At the PBEsol+DMFT level, CuNi2InSb (No. 156) shows a largest long-lived d-shell local moment in the paramagnetic state of 0.044 μ_B, a max. d-shell μ_inst of 0.952 μ_B and a m*/m_band of 1.202.